* WCo in P-6m2: LDA formation energy per atom 0.2 eV atom⁻¹